Calculated properties

At the GGA-PBE level, a sheet of Pt3Se2S4 shows an enthalpy of formation of -0.38 eV atom⁻¹.